Computed values

Calculations on the (101) face of CuGd₂O₄ in I4/mmm with r2SCAN yield a surface energy of 1.20 J/m2.
Calculations on Ge₂O₇Sc₂ in P1̄ (non-spin-polarized) with r2SCAN+rVV10 yield a density of 4.27 g/cm³ and a cohesive energy of 6.06 eV/atom.
Calculations on johachidolite (AlB₃CaO₇) with r2SCANh yield a calculated band gap of 6.89 eV.
Calculations on Cu₄K₂S₃ in C2/m with HSE06 yield a calculated least direct gap of 1.12 eV.
Calculations on the (10-11) surface of Zr2CSe MAX phase in P63/mmc with r2SCAN+rVV10 yield a surface energy of 2.10 J/m2.
Calculations on Ag2CdSiO4 in I-4 with r2SCANh yield a calculated band gap of 1.04 eV.
Calculations on Si on Cd's site in Mg2CdSe3 in Cc with the study of a defect in HSE06 (with r2SCAN+rVV10's lattice and size correction) yield a defect's donor level by HSE06, below the conduction-band bottom of 0.86 eV and a defect's deepest level by HSE06, from the nearer band edge of 0.86 eV.
Calculations on InSe₂Y in R3̄m with r2SCAN+rVV10 yield a shear modulus of 25 GPa and a Young's modulus of 63 GPa.
With r2SCAN, we obtain for Al₂O₂Y₅ in Imma a shear modulus of 34 GPa and a Young's modulus of 88 GPa.
With HSE06+D3, we obtain for CuTiPS5 in P-1 a volume of 19.6 Å³/atom.
With HSEsol, we obtain for Cs₇Ge₄Hg₄RaTe₁₆ in F222 a volume of 36.3 Å³/atom.
With r2SCAN+rVV10, we obtain for GaLaO₆Te in P3̄1c a density of 6.01 g/cm³, an energy above competing phases of -24 meV/atom and a cohesive energy of 5.28 eV/atom.
Calculations on the point defect Hᵢ in AgAlHg₂S₄ in I4̄2m with a hydrogen-like model (on r2SCAN's band mass) (remark: a hydrogen-like estimate) yield a defect's donor level by HSE06, below the conduction-band bottom of 0.01 eV and a defect's deepest level by HSE06, from the nearer band edge of 0.01 eV.
With r2SCAN, we obtain for the (100) face of MnO₁₂Sr₄Ti₃ in Im3̄m a surface energy of 1.28 J/m2.
Calculations on the (001) face of HgTi₂W in P4/mmm with r2SCAN yield a surface energy of 1.47 J/m2.
With r2SCAN, we obtain for HoCd in Pm-3m a shear modulus of 31 GPa and a Young's modulus of 80 GPa.
Calculations on F₄₈Mo₈NbY₇ in P1̄ with r2SCAN+U yield a volume of 16.9 Å³/atom.
Experiment gives Al2MgO4 (Fd-3m) a formation enthalpy of -2299.9 kJ/mol, or -3.4053 eV/atom (298 K). Calculations on calcium ferrite-type Al₂MgO₄ with r2SCAN yield a formation energy of -3.17 eV/atom.
With r2SCAN, we obtain for the (101) face of SnTeTm₂ in I4₁/amd a surface energy of 0.79 J/m2.
Calculations on Cl₁₅CoZr₆ in Im3̄m with HSE06 yield a calculated band gap of 1.82 eV.
With PBEsol, we obtain for the (321) surface of A15 Nb3Si in Pm-3n a surface energy of 2.38 J/m2.
With r2SCAN, we obtain for the (011̄2) face of Pd₃Te₈ in R3̄ a work function of 4.67 eV.
With PBEsol, we obtain for TeTi₂ in Pnma a formation energy of -0.53 eV/atom.
Calculations on GdNO₄ in Aem2 with r2SCAN+rVV10 yield a density of 5.31 g/cm³, an energy above competing phases of -5 meV/atom and a cohesive energy of 5.24 eV/atom.
Calculations on Cu2Sb-type MnAlGe in P4/nmm with r2SCAN yield a bulk modulus of 110 GPa.
With r2SCAN+rVV10, we obtain for the (112̄) face of SnC₆P₂H₁₈Cl₄ in P2₁/c a surface energy of 0.16 J/m2.
With HSE06 with spin-orbit coupling, we obtain for In4SnSe8 in R3m an excess of the least direct gap over the band gap by HSE06 with spin-orbit coupling of 0.05 eV and a narrowing of HSE06's band gap by spin-orbit coupling of 0.06 eV.
With r2SCAN, we obtain for the neutral point defect V_Ag in Ag₃Ba₄Mg in Pmm2 a change of the net moment by a vacancy of 0.01 μB.
Calculations on Fe₅Li₄Ni₂O₁₂ in P2₁ with r2SCAN+U yield a formation energy of -1.72 eV/atom.
Calculations on Au₇Sb in Fm3̄m with r2SCAN yield a density of 16.84 g/cm³, an energy above competing phases of 90 meV/atom, a cohesive energy of 3.20 eV/atom and a states at Fermi level of 0.29 per eV per atom.
With r2SCAN, we obtain for Sc3NiC4 in Immm a shear modulus of 132 GPa and a Young's modulus of 320 GPa.
Calculations on the (110) face of Ge₃₂RhSi₃₁ in P4̄3m with r2SCAN yield a surface energy of 1.37 J/m2.